Computed values

## Lu2Ga2P2SbAs (P2)
r2SCAN meta-GGA results
lowest Γ-point phonon frequency excluding acoustic modes (imaginary reported as negative): 34.05 cm-1

## InAu2Bi (Pm), under 8 GPa
HSE12s+SOC results
electronic density of states near the Fermi level (within about 0.2 eV): 0.343 states/eV per atom
mean magnitude of the group velocity on the Fermi surface: 9.316 10⁵ m/s

## Hf2ZrTiSe8 (P3m1)
DFT-LDA results
remark: doubtful: it includes the strain energy of another functional's geometry
enthalpy of formation: -1.26 eV atom⁻¹

## WPt5 (P-62m), under 1.5 GPa
r2SCAN meta-GGA results
unit-cell parameter a: 4.807 Å
lattice constant c: 4.553 Å
crystal density: 21.13 g/cm3
mean nearest-neighbor separation: 2.749 Å
smallest first-neighbour distance of platinum: 2.726 Å
longest Pt bond length in the first coordination shell: 2.800 Å